Simulation summary

transition-state theory on r2SCAN+rVV10 predicts that the reaction Ge-Se + CH3OH → Ge-OCH3 + H-Se of one molecule with one Ge-Se bond in amorphous GeSe (at one 2.4 Å bond picked as typical, with the attacked Ge bonded to 2 Se and 2 Ge, and the leaving Se to 2 Ge at an angle of 96° to the bond) (remark: not checked against measurements; a learned potential made the glass; may be several orders of magnitude too high; no tunnelling or back reaction) has a log10 of the rate constant in s⁻¹ (once the molecule is beside the bond, 25 °C) of -37.1 and a log10 of the rate per bond in s⁻¹ (in equilibrium with the gas at 1 bar, 25 °C) of -37.1.
r2SCAN+rVV10//rev-vdW-DF2 predicts that the reaction SiF2* → SiF* + F* on Co/Si-terminated CoSi2(110) (remark: not checked against measurements) has a reaction energy (each species adsorbed separately) of -0.27 eV.